Calculated properties

thermal ALD of RuAl on the Al/Ru-terminated (110) surface of RuAl (first half-cycle RuO₄, second half-cycle AlH₃(N(CH₃)₃)), doses: 10 Pa for 2 s then 100 Pa for 10 s, with 5 s purges by a mean-field microkinetic model on rev-vdW-DF2 (worse than guessing on published processes) (remark: this model missed its lab check; saturation is unsure, as dense layers rebuild the surface; the cycles deposit an excess of the co-reactant's metal, with solid Al2O3 favoured; the co-reactant alone keeps depositing its own metal) -> net Al loading per cycle at T = 100 °C 19 atoms/nm², net Ru loading per cycle at T = 100 °C 0.00 atoms/nm²
substitutional La on the W site in amorphous W₅₀Si₂₀N₃₀, mean value over the sites sampled by PBEsol on r²SCAN geometries (remark: not checked against measurements; a learned potential made the glass; the glass settled further at some sites) -> substitutional defect formation energy (bulk La and bulk W reservoirs) 0.59 eV
monoclinic hafnium dioxide, strontium-vacancy pair (Sr_Hf–V_O), charge -1, spin 1/2, on the O site with 3 Hf at a mean 2.08 Å, about C1 symmetry, nucleus: Sr with 6 O at 2.27 to 2.54 Å, part of the defect, 3.74 Å from the atom with the most spin by PBEsol on HSE06 geometries -> ⁸⁷Sr quadrupole coupling e²Qq/h 95.8 MHz, net unpaired spin inside the atomic Voronoi polyhedron 0.155 electrons
α-Al2O3 in R-3c, Ge on Al's site next to Mg on Al's site, charge -1, spin 1/2, about C3 symmetry, nucleus: O with 2 Al at 1.83 to 1.84 Å, 1 Ge at 2.02 Å and 1 Mg at 2.11 Å, 2.02 Å from the atom with the most spin, mean of 3 alike by r²SCAN on HSE06 geometries (remark: this charge is never the stable one; in a test radical the isotropic part was over 25% off the all-electron value) -> isotropic ¹⁷O hyperfine constant A_iso -55.9 MHz, uniaxial hyperfine constant b of the oxygen-17 nucleus (A∥ = a + 2b) -9.57 MHz
reaction Ru(CH2CHCH2)2(cod)* → Ru(cyclo[CCH2CH2CHCHCH2CH2CH])(CH2CHCH2)2* + H* on Ru(0001) precovered with 7.5 CO per nm², 1.59 nm² cell, cod: 1,5-cyclooctadiene by r²SCAN+rVV10//rev-vdW-DF2 (remark: the same calculation in rev-vdW-DF2 missed its lab check on clean surfaces' barriers; the barrier may be too high, as the path starts above the reactants' lowest state; the clean surface's value is doubtful) -> transition-state energy relative to that on the clean surface, both referenced to the gas phase 0.79 eV
gas-phase proton-transfer reaction RhClF₅ + HCl → RhCl₂F₄ + HF by transition-state theory with Eckart tunneling on ωB97M-V//ωB97X-D3(BJ) (remark: this method missed its lab check on rates; in ωB97M-V at 300 °C it's limited by collisions, so only an upper bound; overstated, as the saddle lies below the reactants; another path may be far faster) -> log₁₀[k∞(100 °C)/(cm³ molec⁻¹ s⁻¹)] -9.4, log₁₀[k∞(200 °C)/(cm³ molec⁻¹ s⁻¹)] -9.4, log₁₀[k∞(300 °C)/(cm³ molec⁻¹ s⁻¹)] -9.5, log₁₀[k∞(400 °C)/(cm³ molec⁻¹ s⁻¹)] -9.7
pristine (110) surface of rutile TiO₂, ordered monolayer of the amine C12H27N (R-NH2 → RNH2*, R = dodecyl) by optB88-vdW on rev-vdW-DF2 geometries (remark: not checked against measurements; sensitive to the slab's thickness; a small difference, which magnifies errors; at one density or more, not every molecule is bonded to the surface) -> differential reaction energy per molecule from 3.49 to 5.23 molecules/nm² (negative = favorable) -2.0 eV
W substituting for Al at the coincidence interface of Al₃Sc(111) with Ta-terminated WC-type TaN(0001), areal solute density 1/0.87 nm⁻², commensurate 1:4 surface cells, θ = 0°, ε(TaN) = -1.6%, -1.6% by r²SCAN (remark: this method missed its lab check; an idealized interface, with no sites tried inside the TaN; the host has moments that may be an artifact; the conductor would break within itself first) -> Rice-Wang change in work of separation per solute atom, solute on the TaN fracture surface (negative if embrittling) 1.71 eV, change in interfacial work of separation ΔW_sep per area, solute on the TaN side after fracture 0.32 J m⁻²
beta-trisilicon tetranitride, interstitial tantalum (Taᵢ), total spin moment of 3 μB in the +2 charge state and 2 μB in the +1 charge state by HSE06 (remark: such barriers missed their lab check, and real ones can be far lower) -> Marcus-theory energy barrier to electron capture, initial charge +2 1.70 eV, Eb,p (classical, CC diagram, q = +1 before capture) 2.00 eV
clean (11-20) AlN, reaction Ga(C2H5)3(g) → Ga(C2H5)2* + C2H5* (dissociative adsorption; Ga(C2H5)2 goes to the N atom and C2H5 to the Al atom) at two bonded surface atoms (bare Al and bare N), simulation cell of area 1.07 nm² by RPBE//r²SCAN+rVV10 (remark: not checked against measurements) -> binding energy of the reactant to the surface (negative if bound) -0.57 eV, E_rxn of the product vs. separated reactants -0.27 eV
amorphous oxide of Ga and Zn in the atomic ratio 1:1, O atom (neighbours Ga at 1.84 Å (which has 4 O), Zn at 1.98 Å (4 O), Zn at 2.02 Å (3 O), Zn at 2.08 Å (5 O); 3.36 Å from the defect) at an O vacancy holding one H (charge 0; as H on metal; the missing O was bonded to 1 Ga and 3 Zn; nearest metals Zn at 1.8 Å, Ga at 1.9 Å, Zn at 1.9 Å, Zn at 2.0 Å and Zn at 3.7 Å) by r²SCAN (remark: not checked against measurements; a learned potential made the glass; it may ionize in a larger cell; this form is never the stable one in HSE06) -> oxygen-17 isotropic hyperfine coupling (HFC) -51.8 MHz, ¹⁷O hyperfine coupling Axx (smallest-magnitude principal value) -44.3 MHz, ¹⁷O HFC tensor principal value of intermediate magnitude -44.5 MHz, ¹⁷O hyperfine principal value (largest in magnitude) -66.5 MHz
hexagonal wurtzite Al₀.₆₇Sc₀.₃₃N(0001) slab between the Ti-terminated (111) surfaces of two TiN electrodes shorted together, 8 cation planes thick, ordered alloy with zigzag chains of the rarer cation, rock-salt TiN strained to fit the film, abrupt single-domain model, polarized from bottom to top, with one N vacancy in the layer of cation plane 3 from the bottom, one per 55 Å², neutral cell, planes counted from the interface that the polarization points away from by r²SCAN+rVV10 (remark: not checked against measurements; the electrode is strained by up to 5.6%) -> out-of-plane polar cation–anion displacement in cation layer 7 0.55 Å, out-of-plane polar cation–anion displacement in cation layer 8 0.59 Å
Sc- and P-codoped o-HfO₂ (Pca2₁), Sc at 3.12% and P at 3.12% of the cation sublattice, unstressed, one Hf₃₀ScPO₆₄ SQS, uniform polarization inversion, polar → tetragonal → reversed polar by HSE06 on r²SCAN+rVV10 geometries (remark: the tetragonal structure is distorted) -> computed band-gap energy (at the transition state) 5.47 eV
InGaZnO₄ (amorphous, surface OH: 6.9 nm⁻²), band of the antisymmetric Zn-O stretch of O bonded to Hf and two Zn (one mode per cell) at the reacting site before the step O-H* + O-HfCl3* → (O)2HfCl2* + HCl (earlier: HfCl4 binds at O-H and loses Cl as HCl), simulation cell of 1.2 nm² by rev-vdW-DF2 (remark: not checked against measurements; one small patch, and a learned potential made the glass; less sure, as it couples to atoms that were held) -> out-of-plane IR intensity per cell 0.4 km/mol
Hf(NH₂)F₃(ads) → Hf(NH₂)F₂(ads) + F(ads) on HfN(100) with mixed Hf/N termination by rev-vdW-DF2 (remark: this method missed its lab check) -> barrier height from the adsorbed reactant to the transition state 1.31 eV
h-BN in P63/mmc, Mg on B's site next to interstitial H, at the measured lattice, charge +1, spin 1/2, about C1 symmetry by DD-PBE0 on HSE06 geometries -> total spin population on the B atoms 0.02 electrons, total spin population on the H atoms 0.01 electrons, total spin population on the Mg atoms 0.00 electrons, total spin population on the N atoms 0.97 electrons